First-principles data

Within DFT (LDA), beryllium- and tin-codoped wurtzite GaN, with 12.5% and 12.5% of cation sites occupied, respectively (stress-free, one quasi-random Ga36Be6Sn6N48 cell, single domain) (remark: the same calculation in r2SCAN+rVV10 missed its lab check) is found to have a d33 piezoelectric coefficient of 3.5 pm/V, a d31 piezoelectric coefficient of -1.8 pm/V, a d15 piezoelectric coefficient of -3.5 pm/V and a d33,f piezo coefficient of a clamped thin film (c-axis direction) of 2.54 pm/V.
the reaction cyclo[C(CH2CH3)(SiH2)CHCHCHCH]* → cyclo[C(CH2CH3)(SiH)CHCHCHCH]* + H* on Ru/Si-terminated CsCl-type RuSi(110) was studied in harmonic transition-state theory on optB88-vdW//rev-vdW-DF2 (remark: the same calculation in rev-vdW-DF2 missed its lab check on barriers), where its base-10 logarithm of the forward reaction rate constant in s⁻¹ at 200 °C equals 8.4, its base-10 logarithm of the forward reaction rate constant in s⁻¹ at 300 °C equals 9.3, its base-10 logarithm of the forward reaction rate constant in s⁻¹ at 400 °C equals 10.0 and its common logarithm of the rate constant of the back reaction in s⁻¹ per site, at 300 °C and unit coverages equals 10.3.
The reaction HF(g) → HF(surface, split or whole) on initially uncovered monoclinic-phase ZrO2 (-111) facet following adsorption of 0.8 HF per square nanometre (1.33 nm² cell) was studied in HSE06//r2SCAN+rVV10 (remark: not checked against measurements), where its cumulative average reaction energy up to this coverage, starting from zero equals -1.78 eV.
Within hybrid DFT (HSE06), an O vacancy occupied by a single H atom in a-InGaZnO4 (mean over sites, Fermi level at the conduction band minimum, against ½O2 and ½H2) (remark: a learned potential made the glass; not checked against measurements) is found to have a formation energy in charge state +1 of 3.10 eV.
a metal-ferroelectric-metal stack of (001)-oriented P4mm PbTiO3 and Cu(001) electrodes at zero bias (17 cation planes thick, ending in PbO, fcc Cu strained to fit the film, abrupt single-domain model) was studied in r2SCAN+rVV10 (remark: not checked against measurements; the electrode is strained by up to 8.7%; a band edge is near the Fermi level in r2SCAN+rVV10, so carriers may spill into the film), where its out-of-plane polarization at the film center normalized to the bulk value equals 84 %.
Within hybrid DFT (HSE06), the O–H complex (O_i–H_i) in germanium (at the measured lattice, charge +1, C2 symmetry) is found to have an O–H bond length at the defect (64-site supercell, single k-point) of 0.972 Å.
Within RPBE on r2SCAN+rVV10 geometries, a wurtzite-phase Al0.67Sc0.33N (0001) layer between two grounded N-terminated TiN (111) contacts (8 cation planes thick, ordered alloy with zigzag chains of the rarer cation, rock-salt TiN strained to fit the film, abrupt single-domain model) (remark: the same calculation in r2SCAN+rVV10 missed its lab check; the electrode is strained by up to 5.6%; includes any change in the interface's bonding) is found to have a Φn(P away from electrode) − Φn(P toward electrode) of -0.01 eV.
the gas-phase dissociative ionization e⁻ + BBrI2 → BBrI + I⁺ + 2 e⁻ was studied in B2GP-PLYP-D3(BJ)//ωB97X-D3(BJ) (remark: not checked against measurements), where its Eth (thermochemical, 0 K) equals 13.63 eV.
Within DFT (r2SCAN), C on Si's site next to a vacancy of O in alpha-quartz SiO2 (space group P3221) (charge -2) is found to have a q_Bader(Si) for one atom 4.0 Å from the defect center of 3.23 e, a q_Bader(O) for one atom 4.0 Å from the defect center of -1.62 e, a q_Bader(O) for one atom 4.1 Å from the defect center of -1.62 e, a q_Bader(O) for one atom 4.5 Å from the defect center of -1.62 e and a q_Bader(O) for one atom 5.2 Å from the defect center of -1.62 e.
the gas-phase dissociative ionization e⁻ + AsH2(NMe2) → AsH2⁺ + NMe2 + 2 e⁻ was studied in ωB97M-V//ωB97X-D3(BJ) (remark: not checked against measurements), where its Eth (thermochemical, 0 K) equals 11.56 eV.
Cl at the Σ3 (110) twist grain boundary in bcc Mo (one solute atom per 0.84 nm²) was studied in DFT (r2SCAN) (remark: this method missed its lab check), where its energy change on moving the solute from a substitutional site in bulk Mo to the most stable segregation site equals -0.61 eV.
Within PBE0-D3(BJ)//ωB97X-D3(BJ), dissociative electron ionisation of an isolated TiCl2Br2 molecule into TiClBr2⁺, atomic chlorine and 2 outgoing electrons (remark: not checked against measurements) is found to have an Eth (thermochemical, 0 K) of 12.57 eV.
Within HSE06 on r2SCAN geometries, an O atom (bonded to 3 Ga; 2.57 Å from the defect) at interstitial H (charge -1; as H on metal; nearest metals Ga at 1.5 Å, Ga at 2.7 Å, Ga at 2.9 Å, Ga at 3.1 Å and Ga at 3.4 Å) in Ga2O3 in the amorphous state (remark: such values missed their lab check; a learned potential made the glass; usually not the lowest form at this charge) is found to have a ¹⁷O NMR quadrupolar coupling parameter C_Q of 6.09 MHz.
Within transition-state theory on optB88-vdW//r2SCAN+rVV10, the reaction C6H5O* + H* → phenol at a full inhibitor layer of phenol (bound by phenol + OH* → C6H5O* + H2O; 3.6 per nm²) on amorphous Al2O3 with 7.2 OH per nm² (1.11 nm² cell) (remark: r2SCAN+rVV10 missed its lab check on layers' densities and losses; one patch of a glass that a learned potential made; the loss may only thin the layer; the slab has a lower form) is found to have a log10 of the net rate per site in s⁻¹ at 150 °C, for this reaction in the absence of competing ones of 4.8, a log10 of the net rate per site in s⁻¹ at 250 °C, for this reaction in the absence of competing ones of 7.3, a log10 of the net rate per site in s⁻¹ at 350 °C, for this reaction in the absence of competing ones of 8.8 and a log10 of the net rate per site in s⁻¹ at 450 °C, for this reaction in the absence of competing ones of 9.6.
Within RPBE + harmonic transition-state theory on rescaled r2SCAN geometries and vibrations, O interstitial migration in elemental ruthenium (space group No. 194) (in the fastest direction, along [001], under 1 bar of O2, as if the solution stayed dilute and no compound formed) (remark: the same calculation in r2SCAN missed its lab check on diffusivities; reaching this path from the most stable site may cost more) is found to have a log10 permeability in atoms/(m·s) at 100 °C of -17.4, a log10 permeability in atoms/(m·s) at 400 °C of -1.8 and a log10 permeability in atoms/(m·s) at 800 °C of 5.5.
dissociation of surface-bound cyclo[CH2CH2CH2CH2CH2CH] into cyclo[CH2CH2CH2CH2CHCH]* and H* on Al3Ti(110) terminated by Al was studied in harmonic transition-state theory on rev-vdW-DF2 (remark: this method missed its lab check on barriers), where its base-10 logarithm of the forward reaction rate constant in s⁻¹ at 200 °C equals 2.0, its base-10 logarithm of the forward reaction rate constant in s⁻¹ at 300 °C equals 4.0, its base-10 logarithm of the forward reaction rate constant in s⁻¹ at 400 °C equals 5.4 and its common logarithm of the rate constant of the back reaction in s⁻¹ per site, at 300 °C and unit coverages equals 5.4.